Computed values

vdW-DF2 run on trigonal Se in P3121, +4.5% uniaxial strain along [11-20], other dimensions held (remark: doubtful) finished: hole mass (harmonic mean over directions) = 0.434 m_e; vs observed: unstrained Se (trigonal, P3121): hole mass 1.4 m_e (density-of-states)
HSEsol run on Au2PbSn3Sr3 in P-1, ordered P1 structure with 0% unlike-atom pairs (remark: doubtful: it includes the strain energy of another functional's geometry) finished: energy relative to the Cm order with 33% unlike pairs = -0.585 meV/atom
r2SCAN+D3(BJ) run on Sn2TaTe8Zr in P2/m finished: formation energy = -0.4 eV/atom
rigid-ion Morse (force field) run on Mg7MnO8 in P4/mmm, -1% [110] uniaxial strain finished: volume = 10 Å³/atom
DFT (PBEsol) run on ZrRu2Sn in Fm-3m finished: formation energy = -0.6 eV/atom
DFT (PBEsol) run on ErO2Pt in R-3m, at the lattice parameters of ErNiO2 finished: calculated band gap = 0.0 eV
PBEsol+DMFT run on TaPt2Pd in Pmmn finished: largest lasting moment of a d shell in the paramagnet = 0.020 μB, largest instantaneous moment of a d shell = 0.787 μB, mass enhancement of the quasiparticles = 1.011
hybrid DFT (HSE06) run on Na2NbS4V in P-6m2 finished: mean electron effective mass = 0.47 m_e
hybrid DFT (HSE06) run on ZrFeCo4 in F-43m, -1.2% biaxial strain in the (001) plane finished: calculated band gap = 0.0 eV
hybrid DFT (HSE06) run on TiCdMg2 in P4/mmm (remark: doubtful: differences from other cells or methods may come from unequal k-meshes, smearings or other settings) finished: bulk modulus = 65 GPa
DFT (PBEsol) run on CoGe4La2Pt3 in P-4m2, alternating spin-up and spin-down (110) planes finished: net magnetic moment = 0.0 μB/atom
RPA@PBEsol run on FeP2S4 in C2/m (remark: doubtful: it includes the strain energy of another functional's geometry) finished: formation energy = -0.1 eV/atom
r2SCAN+D3(BJ) run on NS2 in Im-3 finished: calculated smallest direct gap = 0.422 eV
BLYP run on O3RuSr in Imma (remark: doubtful: it includes the strain energy of another functional's geometry) finished: formation energy = -2.1 eV/atom
DFT (PBEsol) run on MgZnPbMnO6 in R3 finished: largest spin moment on one atom = 2.671 μB
hybrid DFT (HSE06) run on IrNi5 in P-62m, +0.75% biaxial strain in the (0001) plane finished: calculated band gap = 0.0 eV